Calculated properties

Within DFT (PBE), orthorhombic CrSnS2Cl (Pnma) is found to have a largest atomic moment of 2.70 μB, a magnetisation of 0.32 T and a lead of parallel spins over the best other order of 7 meV per magnetic atom.
tetragonal RbB(OH)4 (I-4) was studied in r2SCAN+rVV10, where its theoretical least direct gap equals 6.19 eV.
Within r2SCAN+U, triclinic lithium manganese vanadium oxide (LiMnVO5) (P-1) is found to have a largest atomic moment of 2.48 μB, a magnetisation of 0.00 T and a lead of parallel spins over the best other order of -32 meV per magnetic atom.
Within r2SCAN meta-GGA, Mn3ReN4 (Cmcm) is found to have a volume of 10.2 Å³/atom.
Pr2ZrTiAs2 (P-4m2) was studied in r2SCAN meta-GGA (remark: 4f levels left out), where its theoretical band gap equals 0.00 eV.
Within r2SCAN meta-GGA, orthorhombic gadolinium osmium carbide (Gd3OsC4) (Immm) is found to have a density of 10.29 g/cm³, an energy above competing phases of 132 meV/atom, a cohesive energy of 6.60 eV/atom and a states at Fermi level of 0.39 per eV per atom.
VCr2GeB4 (Pmmm) was studied in r2SCAN meta-GGA, where its volume equals 8.8 Å³/atom.
monoclinic Nb9O18I10 (C2/m) was studied in r2SCAN+rVV10, where its bulk modulus equals 21 GPa.
tetragonal sodium copper sulfide (NaCuS) (P4/nmm) was studied in r2SCAN+rVV10, from the elastic constants, where its longitudinal sound speed of a polycrystal equals 4.96 km/s, its shear sound speed of a polycrystal equals 2.75 km/s and its Debye temperature from the elastic constants equals 358 K.
Within r2SCAN+rVV10, rhombohedral radium hafnium bromide (RaHfBr6) (R-3) is found to have a formation energy of -1.92 eV/atom.
Within r2SCAN meta-GGA, YZrBi (I4/mmm) is found to have a density of 8.10 g/cm³, a cohesive energy of 4.71 eV/atom and a states at Fermi level of 0.866 per eV per atom.
NiIn2Sn (P4/nmm) (no spin) was studied in r2SCAN meta-GGA, where its formation energy equals -0.12 eV/atom.
Within r2SCAN+U, monoclinic CaNi(SeO3)2 (C2/c) is found to have a largest atomic moment of 1.70 μB, a magnetisation of 0.00 T and a lead of parallel spins over the best other order of -1.3 meV per magnetic atom.
tetragonal barium lanthanum fluoride (BaLaF5) (I41md) was studied in r2SCAN meta-GGA, where its density equals 5.80 g/cm³, its energy above competing phases equals 39 meV/atom and its cohesive energy equals 5.82 eV/atom.
Within r2SCAN+rVV10, orthorhombic gadolinium oxyhydroxide (GdO(OH)) (Pca21) is found to have a density of 7.11 g/cm³, an energy above competing phases of 13 meV/atom and a cohesive energy of 5.90 eV/atom.
tetragonal La12Ni2Pb3 intermetallic (I4/mmm) was studied in r2SCAN meta-GGA, where its theoretical band gap equals 0.00 eV.